Simulation summary

r²SCAN+rVV10 run on FrNa2TaSe4 in No. 121 finished: Bader partial charge averaged over Fr sites = 0.79 e, Bader partial charge averaged over Na sites = 0.86 e, Bader partial charge averaged over Ta sites = 1.89 e, Bader partial charge averaged over Se sites = -1.10 e
DFT-r2SCAN run on CuCrSnS4 in No. 74 finished: principal component of the electric field gradient at the copper site = -0.28 ×10²¹ V/m², electric field gradient asymmetry η at the copper nucleus = 0.00, absolute value of eQV_zz/h at the copper nucleus = 1.47 MHz, highest pure quadrupole resonance frequency of copper = 0.737 MHz, principal component of the electric field gradient at the chromium site = -0.38 ×10²¹ V/m², electric field gradient asymmetry η at the chromium nucleus = 0.96
r²SCAN+rVV10 run on HoYSe2Br2 in No. 25 finished: electron effective mass along [100] = 0.76 mₑ, electron effective mass along [001] = 1.1 mₑ, electron effective mass along the b axis = 1.4 mₑ
DFT-r2SCAN run on Mg3Rh2Ag in P4/mmm finished: Drude plasma frequency = 5.20 eV, root-mean-square Fermi velocity = 7.34 ×10⁵ m/s, ρ_0 × λ = 14.1 ×10⁻¹⁶ Ω m², ω_p,min = 5.17 eV, maximum plasma frequency = 5.27 eV, best-axis ρλ = 13.5 ×10⁻¹⁶ Ω m²